{"formula": "AgAl3P2Se2", "sg": "P-4m2", "case": "on the lattice of AgAl3As2Se2", "xc": "HLE17", "calculated minimum direct band gap [eV]": 2.154}
{"formula": "Nb₃TaRu₄", "sg": "P4/mmm", "xc": "MS-PBEl", "remark": "doubtful: it includes the strain energy of another functional's geometry", "E_f [eV atom⁻¹]": -0.27}
{"formula": "LiI (lithium iodide)", "sg": "P6₃/mmc", "xc": "r2SCAN+D3(BJ)", "E_f [eV atom⁻¹]": -1.58, "observed": "LiI (Fm-3m): formation enthalpy = -65.07 kcal/mol, or -1.411 eV/atom (298 K)"}
{"formula": "SrCaCu₂Al₆", "sg": "Amm2", "xc": "HSE06 hybrid DFT", "density of states N(E) averaged over approximately EF ± 0.2 eV [states/eV per atom]": 0.311}
{"formula": "ScMnAsO", "sg": "P4/nmm", "case": "FM configuration", "xc": "DFT (PBEsol)", "maximum local spin moment [μ_B]": 1.611, "density of states N(E) averaged over approximately EF ± 0.4 eV [states/eV per atom]": 0.379, "spin polarization near the Fermi level [%]": -25.79}
{"formula": "NpI₃ (neptunium triiodide)", "sg": "P6₃/m", "xc": "r2SCAN meta-GGA", "remark": "not the ground state", "E_f [eV atom⁻¹]": -1.57, "observed": "NpI3 (Cmcm): formation enthalpy = -120 kcal/mol, or -1.3 eV/atom (298 K)"}
{"formula": "KNaPuCl₆", "sg": "Cm", "case": "+3% biaxial strain in (001), no Poisson relaxation", "xc": "DFT (PBEsol)", "calculated electronic band gap [eV]": 0.40}
{"formula": "TaRh", "sg": "P4/nmm", "xc": "BLYP", "density of states N(E) averaged over approximately EF ± 0.2 eV [states/eV per atom]": 0.962}
{"formula": "RbAg₃I₆", "sg": "Cmmm", "xc": "HSE06 hybrid DFT", "calculated electronic band gap [eV]": 0.00}
{"formula": "Pd2AuCuSn4", "sg": "P-31m", "xc": "HSE06 hybrid DFT", "density of states N(E) averaged over approximately EF ± 0.4 eV [states/eV per atom]": 0.293}
{"formula": "C₄H₆Cl₁₀Si₄", "sg": "P1̄", "case": "at a pressure of 4 GPa", "xc": "rVV10", "lowest q = 0 optical phonon frequency ν_opt (minus sign if imaginary) [1/cm]": 71.64}
{"formula": "NbRe₂Se₂Te₄", "sg": "P3m1", "xc": "HSE06 hybrid DFT", "magnetization M [μ_B/atom]": 0.30}
{"formula": "BaRh₃Zn₂", "sg": "P6/mmm", "case": "-2.4% (0001) biaxial strain", "xc": "DFT (PBEsol)", "volume per atom [Å3/atom]": 17.2}
{"formula": "Ga₂Al₂As₃Sb", "sg": "R3m", "case": "same cell size and shape as Ga₂Al₂P₃Sb", "xc": "PET-MAD-S 1.6 (machine-learned potential)", "compression modulus [GPa]": 89}
{"formula": "CoPt₂Pd₅", "sg": "I4/mmm", "case": "antiferromagnetic order between adjacent (001) planes", "xc": "BEEF-vdW", "density of states N(E) averaged over approximately EF ± 0.4 eV [states/eV per atom]": 1.459, "maximum local spin moment [μ_B]": 2.149}
{"formula": "BF₂", "sg": "Fm3̄m", "xc": "DFT-LDA", "density of states N(E) averaged over approximately EF ± 0.2 eV [states/eV per atom]": 0.728, "⟨vF⟩ [10⁵ m/s]": 2.006}